Computed values

monoclinic YMg3Ir (space group P2_1/m) was studied in DFT (r2SCAN), where its average volume per atom equals 21.9 Å3/atom.

tetragonal Ir2InGa2 (space group P4/mbm) was studied in DFT (r2SCAN), where its average volume per atom equals 15.9 Å3/atom.